Simulation summary

When barium-doped Hf0.5Zr0.5O2 in the polar Pca2_1 phase, Ba on 3.12% of cation sites with compensating V_O on 1.56% of O sites (clamped to the polar phase's (111) plane at 0% biaxial strain, in its own lowest orientation, one quasi-random Zr16Hf15BaO63 cell) is calculated with r2SCAN+rVV10, the mean Bader charge of Ba is 1.53 e, the mean Bader charge of Hf is 2.73 e, the mean Bader charge of Zr is 2.68 e and the mean Bader charge of O is -1.35 e. We ran r2SCAN+rVV10 on barium and molybdenum co-doped ZrO2, monoclinic P21/c polymorph, 3.12% and 3.12% of cation sites respectively (stress-free, one quasi-random Zr30BaMoO64 cell) and found that its mean Bader charge of Ba is 1.53 e, its mean Bader charge of Zr is 2.68 e, its mean Bader charge of Mo is 2.84 e and its mean Bader charge of O is -1.32 e.